Calculated properties

| compound | symmetry | functional | result |
|---|---|---|---|
| ordered YPt$_{2}$Sn$_{0.5}$Ge$_{1.5}$ | P-4m2, #115 | r2SCAN meta-GGA | electrons per atom (filled shells, Sn 5p) 2.7; band centre from the Fermi level (filled shells, Sn 5p) -4.20 eV; electrons per atom (filled shells, Ge 4s) 1.4; band centre from the Fermi level (filled shells, Ge 4s) -9.48 eV; electrons per atom (filled shells, Ge 4p) 2.9; band centre from the Fermi level (filled shells, Ge 4p) -4.12 eV |
| CuGaCr4Te8 | F-43m | r²SCAN+rVV10 | plasma frequency 0.87 eV; rms Fermi velocity 2.91 ×10⁵ m/s; resistivity times mean free path 221 ×10⁻¹⁶ Ω m²; spin polarisation of current -41 % |